Computed values

Task: estimate the r²SCAN result for P segregant at the coincidence interface between Mo(110) and β-Si$_3$N$_4$(0001) (substitutional on Mo (1.2 Å from the interface plane, one solute per 1.05 nm²), 15:2 commensurate cells, misorientation 19.5°, Si$_3$N$_4$ strains 3.6% and 1.5%) (remark: not checked against measurements; an idealized interface, with no sites tried inside the Si3N4).
Answer: segregation energy relative to a substitutional site in bulk Mo (negative = favorable segregation) -1.15 eV

Task: estimate the RPBE//rev-vdW-DF2 result for atomic I adsorbed on Ru/Si-terminated CsCl-type RuSi(110) (remark: the same calculation in rev-vdW-DF2 missed its lab check).
Answer: E$_{ad}$ (negative = bound) -2.12 eV and formation energy with HI(g) and H$_2$(g) as reference states -1.08 eV

Q: What does GGA-PBEsol give for cobalt (Co) (Fm$\bar{3}$m) (remark: not checked against measurements)?
A: The area-normalized bulk ballistic conductance G$_{bal}$/A along [1$\bar{1}$0] at room temperature is 1.66 ×10¹⁵ S/m².

Q: What does RPBE//r2SCAN+rVV10 give for the reaction Cl* + H* → HCl(g) (recombinative desorption) at the two atoms of one dimer (Si-Cl and Si-H) on otherwise clean Si(001)-2×1 with one Ga atom replacing the atom at the nearest equivalent top site not bonded to the site (2.36 nm² supercell) (remark: not checked against measurements)?
A: The reaction energy with products at infinite separation is 2.34 eV.

Q: What does r²SCAN give for an O atom (bonded to 2 In and 1 Zn; 3.05 Å from the defect) at an O vacancy holding two H (charge +2; as one H on metal and a hydroxyl; the missing O was bonded to 3 Zn; nearest metals Zn at 1.8 Å, Zn at 2.2 Å, Zn at 2.5 Å, Zn at 3.2 Å and In at 3.7 Å) in a-InGaZnO$_4$ model prepared by cooling at 270 K/ps (remark: such values missed their lab check; a learned potential made the glass)?
A: The ¹⁷O quadrupolar coupling constant C_Q is 3.95 MHz and the η (EFG) is 0.62.

Task: estimate the optB88-vdW//rev-vdW-DF2 result for the elementary step MoOI* + * → MoO* + I* on tetragonal MoSi$_2$(112) with Si termination (remark: this method puts whole depositions too far uphill).
Answer: reaction energy with each species adsorbed separately 0.28 eV

Task: estimate the r2SCAN+rVV10 result for the removal of one surface atom as GeI(g) on H-terminated Ge(111) (one H per top Ge atom) with 0.8 H per nm² replaced by I (1.25 nm² supercell) (remark: not checked against measurements; an upper bound).
Answer: energy required for removal at the least strongly held site found, any ligands being taken from the surface 5.12 eV

Q: What does r2SCAN-D4//ωB97X-D3(BJ) give for the removal of one bromine atom from an isolated LaBr$_2$(NH$_2$) molecule to leave LaBr(NH$_2$) (remark: not checked against measurements)?
A: The bond dissociation energy (BDE) at 0 K is 4.77 eV.

Task: estimate the HSE06 on r2SCAN geometries result for ZnO (hexagonal, P63mc) with 6.25% Br occupancy on the O site (2.6×10²¹ cm⁻³) (without spin-orbit coupling, periodic arrangement of neutral dopant atoms, undoped bulk r2SCAN cell dimensions) (remark: this method missed its lab check).
Answer: electron Drude effective mass 0.536 m_0 and bare free-carrier plasmon energy 2.61 eV

Q: What does HSE06 ΔSCF on r2SCAN+rVV10 geometries give for a C atom (in C7H6O; bonded to H, O and C, and to O of the surface) of reacted benzaldehyde (inserted into a surface Si-O bond) on dehydrated amorphous SiO$_2$ with strained, exposed Si sites and 1.4 free OH/nm² (adsorbed at an areal density of 0.69/nm²) (remark: its lab check passed, but had no case like this; one small patch, and a learned potential made the glass; the surface is metastable, as it has a lower form; other products may be lower)?
A: The C 1s XPS peak position on a binding-energy scale zeroed at the adsorbate-free surface's vacuum level and calibrated with one measured line is 293.94 eV.

Q: What does a mean-field microkinetic model on RPBE//rev-vdW-DF2 (worse than guessing on published processes) give for CoAl atomic layer deposition (thermal, dose order Co(acac)3, Al(C$_2$H$_5$)$_3$, starting surface Al/Co-terminated CoAl(110)) (doses: 10 Pa for 2 s then 100 Pa for 10 s, with 5 s purges, acac: acetylacetonate) (remark: this model missed its lab check; the model has no sink for the precursor's carbon, so any that stays limits growth; no growth of CoAl, with solid C favoured; that may be false, as this functional puts deposition too far uphill; not yet steady)?
A: The net Al growth per cycle at 300 °C is 0.028 atoms/nm² and the net Co growth per cycle at 300 °C is 0.00 atoms/nm².

Task: estimate the r²SCAN result for interstitial H in amorphous Ga2O3 (charge -1, as a hydroxyl whose O is bonded to Ga at 1.98 Å, Ga at 2.01 Å, with the next O 2.59 Å from H) (remark: a learned potential made the glass; this method's wavenumbers just missed their lab check).
Answer: calculated harmonic O-H stretch frequency 3690 cm⁻¹, r(O–H) 0.968 Å and Bader charge of H 0.57 e

Q: What does r2SCAN+rVV10 give for a freestanding ZrO$_2$ membrane with (101) faces and 10 cation layers, derived from the tetragonal P42/nmc polymorph (orientation given in the axes of a 3.6 × 3.6 × 5.2 Å cell, both faces clean) (remark: not checked against measurements)?
A: The average cation Bader charge in cation layer 1 from the surface (averaged over both surfaces) is 2.67 e, the average cation Bader charge in cation layer 2 from the surface (averaged over both surfaces) is 2.69 e, the average cation Bader charge in cation layer 3 from the surface (averaged over both surfaces) is 2.69 e, the average cation Bader charge in cation layer 4 from the surface (averaged over both surfaces) is 2.69 e and the average cation Bader charge in cation layer 5 from the surface (averaged over both surfaces) is 2.69 e.

Task: estimate the RPBE on r2SCAN geometries result for a single interstitial Au atom in a-W$_2$N (relaxed from the largest voids, site-averaged) (remark: not checked against measurements; a learned potential made the glass; the glass settled further at some sites).
Answer: solution energy relative to bulk Au 0.47 eV

Task: estimate the DLPNO-CCSD(T)/CBS//B3LYP-D4 plus ωB97M-V/SMD solvation result for the wet-etch step in which aqueous OH⁻ breaks the Si-O bond of the SiO$_2$ cluster model Si(OH)$_2$F-OSi(OH)$_3$ (associative attack at 1 molar etchant, with 2 more water molecules included explicitly) (remark: this method missed its lab check; the change with temperature is unreliable).
Answer: log10 of the pseudo-first-order Eyring rate constant per bond in s⁻¹ at 80 °C and 1 mol/L etchant 6.5

Task: estimate the a collision-limit estimate on ωB97M(2)//PBE0-D3(BJ) result for the gas-phase reaction [Mo(OH)4]2 → 2 Mo(OH)4 (remark: not checked against measurements; a ground state's spin is unsure).
Answer: log10 of an upper bound on the high-pressure rate constant in s⁻¹ at 200 °C -0.5, log10 of an upper bound on the high-pressure rate constant in s⁻¹ at 300 °C 3.2 and log10 of an upper bound on the high-pressure rate constant in s⁻¹ at 400 °C 5.7

Q: What does B2GP-PLYP-D3(BJ)//ωB97X-D3(BJ) give for the gas-phase dissociative electron attachment e⁻ + iPr-fmd → (CH3)2CHNCH + NiPr⁻ (parent molecule: the neutral radical of the N,N'-diisopropylformamidinato ligand) (remark: not checked against measurements)?
A: The 0 K thermochemical limit for the reaction is 3.24 eV.

Q: What does r2SCAN+rVV10 give for an inhibitor layer of (dimethylamino)dimethyl(octyl)silane (bound by SiMe2(nOct)(NMe2) → SiC12H28N* + ½ H2) on bare Cu(111) slab (surface cell area 1.48 nm², 0.7 molecules nm⁻²)?
A: The work function φ is 3.86 eV.

Q: What does rev-vdW-DF2 give for the reaction Ti(CH3CH(CH3)OH)N* → TiN* + CH3CH(CH3)OH* on N/Ti-terminated TiN(100)?
A: The stretched Ti-O bond length in the TS geometry (bond breaking) is 3.34 Å, the transition-state imaginary-mode wavenumber with immobile slab atoms, sign dropped is 30 cm⁻¹, the total net Bader charge of the adsorbed species in the TS geometry is -0.32 e and the ΔZPE‡ (forward) is -0.02 eV.

Q: What does r2SCAN+rVV10 on rescaled r2SCAN geometries give for C bound to a monovacancy in titanium (Ti) (P6$_3$/mmc) (C neighboring 6 Ti, incl. vacancy formation, μ_C from CH$_4$ with H$_2$ as product) (remark: not checked against measurements; a site further from the vacancy may bind it more)?
A: The solution energy E$_{sol}$ excluding zero-point energy is 1.73 eV and the ZPE-corrected solution energy (ZPE from r2SCAN) is 1.17 eV.

Q: What does transition-state theory on r2SCAN+rVV10 give for the reaction O-H* + Hf(OtBu)4 → O-Hf(OtBu)3* + tBuOH (Hf(OtBu)4 = tetrakis(tert-butoxo)hafnium) on amorphous MoO3 with 4.1 OH per nm² (a model of molybdenum's native oxide) (1.46 nm² cell, gas at 10 Pa) (remark: not checked against measurements; a structure isn't fully relaxed; an upper limit; one patch of a glass that a learned potential made; with estimated vibrations)?
A: The Arrhenius desorption energy E$_{des}$ of the gaseous product, T = 250 °C is 0.58 eV, the log10(ν$_{des}$ / s⁻¹) of the gaseous product at 250 °C is 13.6 and the log10 of the rate coefficient for desorption of the gaseous product in s⁻¹ at 250 °C is 7.9.

Q: What does transition-state theory on rev-vdW-DF2//r2SCAN+rVV10 give for tricarbonyl(2,3-dimethylbutadiene)ruthenium adsorbed on amorphous Si$_3$N$_4$ with 4.3×10¹⁴ cm⁻² NH$_2$ and 4.3×10¹⁴ cm⁻² NH (surface cell area 1.16 nm²) (remark: not checked against measurements; one patch of a glass that a learned potential made; the slab has a lower form)?
A: The k$_B$ T² d ln k$_{des}$/dT for molecular desorption at 250 °C is 0.56 eV, the log10 of the molecular desorption rate constant in s⁻¹ at 150 °C is 11.2 and the log10 of the molecular desorption rate constant in s⁻¹ at 250 °C is 12.5.

Task: estimate the ωB97M-V/C-PCM//B3LYP-D4 with no outer waters result for the aqueous equilibrium [Al(C2O4)2(H2O)2]⁻ + C2O4²⁻ ⇌ [Al(C2O4)3]³⁻ + 2 H2O (ligand, in any protonation state: oxalate) (remark: the same calculation in ωB97M-V/SMD missed its lab check).
Answer: binding constant expressed as log10 K at 25 °C 21.3

Q: What does r2SCAN-D4//ωB97X-D3(BJ) give for dissociative ionization of gas-phase MoO$_2$F by electron impact to give MoO$_2$⁺ + F + 2e⁻ (remark: not checked against measurements)?
A: The 0 K thermochemical limit for the reaction is 14.59 eV.

Task: estimate the r²SCAN result for amorphous In-Ga-O (In:Ga = 1:2) (remark: a learned potential made the glass).
Answer: high-frequency dielectric constant 3.85 and density 5.82 g/cm³

Task: estimate the ωB97M-V/SMD//B3LYP-D4 result for Si-O bond breaking by HF (aqueous, SiO_xN_y cluster model Si(NH$_2$)$_3$-OSiH$_3$) (3 additional explicit water molecules, 1 M etchant, associative pathway, not the lowest path found) (remark: this method missed its lab check).
Answer: activation free energy at 25 °C (largest rise from the reactants or any earlier minimum) 77.1 kJ mol⁻¹

Q: What does LAK on r2SCAN geometries give for an O atom (bonded to 1 In, 1 Ga and 2 Zn; 3.18 Å from the defect) at interstitial H (charge -1; as a hydroxyl; nearest metals Ga at 2.4 Å, Zn at 2.5 Å, Zn at 2.5 Å, In at 2.6 Å and Ga at 2.8 Å) in a-InGaZnO (In:Ga:Zn = 1:2:1) (remark: such values missed their lab check; a learned potential made the glass; metals trap two of the electrons, and in HSE06 such forms are almost never as stable as charge +1)?
A: The ¹⁷O quadrupolar coupling constant C_Q is -1.56 MHz.

Task: estimate the optB88-vdW//rev-vdW-DF2 result for the reaction 3 MoH2Cp2(g) + SiH4(g) → Mo3Si(s) + 6 CpH(g) + 2 H2(g) (remark: this method missed its lab check, putting depositions too far uphill).
Answer: ZPE-uncorrected reaction energy (electronic energies only) -0.69 eV, ΔG$_{rxn}$ (200 °C, each gas at 1 bar) -3.58 eV, ΔG$_{rxn}$ (300 °C, each gas at 1 bar) -4.22 eV and ΔG$_{rxn}$ (400 °C, each gas at 1 bar) -4.84 eV

Task: estimate the DD-RSH-CAM result for Hf at the W position (HfW) in tungstenite (tungsten disulphide) (P6$_3$/mmc).
Answer: d$_{NN}$(Hf–S) at q = 0 2.47 Å, displacement of Hf from the lattice site in charge state 0 0.01 Å, d$_{NN}$(Hf–S) at q = -1 2.47 Å, displacement of Hf from the lattice site in charge state -1 0.01 Å, d$_{NN}$(Hf–S) at q = -2 2.48 Å and displacement of Hf from the lattice site in charge state -2 0.01 Å

Task: estimate the B2GP-PLYP-D3(BJ)//ωB97X-D3(BJ) result for gas-phase negative ion formation via e⁻ + MoO$_2$ClBr → MoO$_2$Cl⁻ + Br (remark: not checked against measurements; a ground state's spin is unsure).
Answer: 0 K thermochemical limit for the reaction 1.52 eV

Q: What does r2SCAN+rVV10 give for a single Mo adatom on the Ru(0001) surface whose outermost layer is one-quarter Pt (remark: this method missed its lab check on metal adatoms; the added element's arrangement is assumed)?
A: The adatom adsorption energy, E$_{ads}$ = E(slab+atom) − E(slab) − E(atom) is -4.927 eV.

Q: What does r2SCAN ΔSCF on HSE06 geometries give for the mean line of the regular O atoms inside the amorphous SiO2 in a stack of SiO$_2$-on-Si$_3$N$_4$ structure (model no. 2) (remark: one small model of the interface)?
A: The O 1s photoelectron binding energy E$_b$ (from the a-Si$_3$N$_4$ valence-band top, scale anchored to one experimental line) is 531.92 eV.